Calculations on I trapped at a vacancy of Ni in Ni3Al (Pm-3m) with RPBE on rescaled r2SCAN geometries (remark: not checked against measurements; run without spin, though r2SCAN would give the crystal moments; the lowest interstitial has a host atom off its site, which may take a high barrier to reach; in the undisturbed crystal it would dissolve less, bind to vacancies much more strongly and perhaps move faster; the small cell strains the interstitial, raising its energy) yield a common logarithm of the vacancy content per matrix atom that puts half of the I in I–vacancy complexes at 100 °C of -60.2, a common logarithm of the vacancy content per matrix atom that puts half of the I in I–vacancy complexes at 400 °C of -33.0 and a common logarithm of the vacancy content per matrix atom that puts half of the I in I–vacancy complexes at 800 °C of -20.4.